First-principles data

At the PBEsol level, TaTiO4 (P-4m2) (at p = 12 GPa) shows a net magnetic moment of 0.15 μB/atom. According to PBE+D3(BJ), Sn2S3Se (P3m1) has a hole mass (harmonic mean over directions) of 0.601 m_e, a shear modulus (Hill average) of 22.08 GPa, a Young's modulus (Hill average) of 54.74 GPa, an elastic constant C11 of 119.3 GPa and an elastic constant C12 of 31.77 GPa. At the r2SCAN level, MgIn3 (Pm-3m) shows a volume of 24.2 Å³/atom. According to revPBE, L10 PtNi has a volume of 13.7 Å³/atom. According to MACE-MPA-0 (machine-learned potential), Co2LaBaO6 (P4/mmm) (ε_biax = +2% in the (001) plane) has an energy relative to the unstrained cell of 3.302 meV/atom and a mean in-plane stress, positive in tension of 2.112 GPa. At the MACE-MPA-0 (machine-learned potential) level, α-ThSi2-type LaSi2 (I4_1/amd) (+4.5% [110]/[001] shear strain) shows an energy relative to the unstrained cell of 6.771 meV/atom and a shear stress of 2.240 GPa. At the PBE level, SrZrN2 (R-3m) (-2.4% biaxial strain in the (0001) plane, other dimensions held) shows a theoretical band gap of 0.18 eV. At the MACE-MPA-0 (machine-learned potential) level, Pd3Ru3GeSi2 (P-6) (remark: without LO-TO splitting) shows a highest zone-center phonon frequency of 356 cm-1. At the LDA level, alpha-GeTe (R3m) (-0.8% biaxial strain in the (11-20) plane) (remark: doubtful: the gap is so narrow that the bands may be inverted) shows a hole mass (harmonic mean over directions) of 0.134 m_e. In the lab, GeTe (R3m) shows a hole mass of 0.3 m_e (2e+20 carriers per cm³, density-of-states). According to PET-OMat-S (machine-learned potential), rock-salt TiC (Fm-3m) (+0.75% biaxial strain in the (001) plane) has an energy relative to the unstrained cell of 1.819 meV/atom and a mean in-plane stress, positive in tension of 3.783 GPa. At the PBE level, Nb5HfCN5 (P3m1) (at p = 4 GPa) shows a density of states within about 0.4 eV of the Fermi level of 0.406 states/eV per atom. According to EAM (force field), CoPt7Ni6 (C2/m) has a lowest optical phonon at the zone centre (negative if imaginary) of 45.70 cm⁻¹. According to PBEsol, SnSi2O6 (C2/c) (ε_biax = -0.5% in the (100) plane) has an energy relative to the unstrained cell of 0.537 meV/atom and a mean in-plane stress, positive in tension of -1.094 GPa. At the CHGNet 0.3.0 (machine-learned potential) level, TaAlLaNaO6 (F-43m) shows a lowest optical phonon at the zone centre (negative if imaginary) of -188.4 cm⁻¹. According to PBEsol, YCe (R-3m) has a density of states within about 0.2 eV of the Fermi level of 3.080 states/eV per atom, a mean Fermi velocity of 1.647 10⁵ m/s, a spin polarisation near the Fermi level of 40.19 % and a largest spin moment on one atom of 0.673 μB. According to PBE, AlGa2InO6 (R3) (remark: without LO-TO splitting) has a highest zone-center phonon frequency of 645 cm-1. According to MACE-MPA-0+D3(BJ) (machine-learned potential), Al3Sc4N7 (R-3m) (ε_biax = +2% in the (0001) plane) has a volume of 10.3 Å³/atom. According to LDA, As4NI (P3m1) has a volume of 19.8 Å³/atom. At the PBEsol level, TiTaSiGe (Pmmm) (-4.5% biaxial strain in the (001) plane) (remark: doubtful: the average over energy may be far from the value at the Fermi level itself, and can even change the other way) shows a density of states within about 0.2 eV of the Fermi level of 0.526 states/eV per atom. According to SevenNet-l3i5 (machine-learned potential), VTiC2 (Imma) has a formation energy of -0.67 eV/atom. At the MACE-MPA-0 (machine-learned potential) level, Nb3Sr2BaO9 (P4/mmm) shows a lowest optical phonon at the zone centre (negative if imaginary) of 46.08 cm⁻¹. At the PET-OMAD-S (machine-learned potential) level, ZnCdSe2 (P3m1) shows an elastic constant C44 of 17.62 GPa, a Poisson's ratio (Hill average) of 0.339, a longitudinal speed of sound in a polycrystal of 3.848 km/s, a transverse speed of sound in a polycrystal of 1.897 km/s and an elastic Debye temperature of 216.3 K. At the SevenNet-0 (machine-learned potential) level, In4P3Sb (Amm2) shows a volume of 28.9 Å³/atom. According to LDA, tetragonal WO3 (P4/nmm) (remark: doubtful: it includes the strain energy of another functional's geometry) has an energy relative to the Pm-3m structure of -25.46 meV/atom.